Computed values

r2SCAN predicts that an O atom (bonded to 1 In, 1 Ga and 1 Zn; 1.69 Å from the defect) at interstitial H (charge +1; as a hydroxyl; nearest metals Zn at 2.4 Å, Ga at 2.5 Å, Ga at 2.5 Å, In at 2.6 Å and In at 3.0 Å) in reduced-density amorphous InGaZnO4 (ρ = 5.53 g cm⁻³) (remark: not checked against measurements; a learned potential made the glass; without the cell's charged background, about 0.2 eV higher per unit of positive charge; with the core hole its sign may differ) has an initial-state O 1s binding energy relative to the average for oxygen in the defect-free film of 0.13 eV and a ΔEB(O 1s, initial state) with respect to the same site in the defect-free cell of 0.28 eV.

r2SCAN+rVV10 predicts that one HF molecule in low-density amorphous SiO2 (at one cell's bottleneck, in a ring of 13 Si and 13 O atoms, centred 2.92 Å from the nearest atom of the undisturbed glass, closest contact H to O 2.60 Å) (remark: not checked against measurements; the glass is a bond-switching model; a lower path may be missing) has an activation energy for permeation, from the gas phase to the top of the easiest path through the glass of -0.23 eV, a bottleneck energy of the easiest diffusion path through the glass, relative to the most stable site of 0.31 eV and a zero-point energy (ZPE) correction to the energy barrier for permeation of 0.02 eV.